Computed values

- TlSnHF<sub>6</sub> [P1]: r2SCAN meta-GGA electron effective mass in a direction tilted 16 degrees from the a axis 0.79 m0, electron effective mass at 16° from the normal to the ab plane 0.85 m0, electron effective mass at 5° from the normal to the ac plane 0.95 m0
- intermetallic CoZnGa<sub>4</sub> [Ibam]: r2SCAN meta-GGA average interband dielectric loss factor ε″ over the 800–2500 nm band 42
- intermetallic YNbNi [Pmmn]: r2SCAN meta-GGA 4d-projected electron count per Y site in the occupied bands 2.1, E<sub>F</sub>-referenced center of mass of the occupied Y 4d partial DOS -1.76 eV, 4d-projected electron count per Nb site in the occupied bands 4.3, E<sub>F</sub>-referenced center of mass of the occupied Nb 4d partial DOS -1.98 eV, 3d-projected electron count per Ni site in the occupied bands 8.8, E<sub>F</sub>-referenced center of mass of the occupied Ni 3d partial DOS -2.12 eV
- intermetallic TiPt<sub>6</sub>Zn [P4/mmm]: r2SCAN meta-GGA absorptive part of the interband relative permittivity at 0.5 eV 9.9, absorptive part of the interband relative permittivity at 0.75 eV 27, absorptive part of the interband relative permittivity at 1 eV 47, absorptive part of the interband relative permittivity at 1.25 eV 55, absorptive part of the interband relative permittivity at 1.5 eV 37, absorptive part of the interband relative permittivity at 2 eV 34
- nickel scandium gallium oxide NiScGaO<sub>4</sub> [Imma]: r2SCAN+U average electron effective mass 0.48 m0
- Ba<sub>2</sub>MgMo<sub>4</sub>(P<sub>2</sub>O<sub>7</sub>)<sub>4</sub> [P1]: r2SCAN+U avg. Bader charge (Ba) 1.72 e, avg. Bader charge (Mg) 1.77 e, avg. Bader charge (Mo) 1.84 e, avg. Bader charge (P) 3.86 e, avg. Bader charge (O) -1.55 e
- C<sub>3</sub>H<sub>6</sub>ClN<sub>3</sub>O<sub>4</sub> [Cmc2<sub>1</sub>]: r2SCAN+rVV10 K<sub>0</sub> 20 GPa
- cesium rubidium copper fluoride CsRbCuF<sub>6</sub> [C2]: r2SCAN meta-GGA magnetic moment per atom 0.11 μ_B/atom
- intermetallic EuGa<sub>4</sub> [I4/mmm]: r2SCAN meta-GGA average interband dielectric loss factor ε″ over the 800–2500 nm band 36
- silver manganese oxide AgMnO<sub>3</sub> [Im-3]: r2SCAN+U magnetic moment per atom 0.70 μ_B/atom
- sodium iridium hydride Na<sub>2</sub>IrH<sub>5</sub> [Pnma]: r2SCAN shifted to the HSE06 gap absorption threshold for vertical transitions at α = 1 μm⁻¹ 4.22 eV, computed absorption onset relative to the band gap 0.13 eV, absorption threshold for vertical transitions at α = 10 μm⁻¹ 4.40 eV, direct absorption coefficient at 589 nm 0.00 per μm, limiting efficiency of a 0.5-micrometre-thick solar cell based on the direct absorption spectrum 0.0 %
- Cs<sub>6</sub>OCl<sub>4</sub> [R-3c]: r2SCAN+rVV10 d<sub>NN</sub>(Cs–O) 2.84 Å, d<sub>NN</sub>(Cs–Cl) 3.41 Å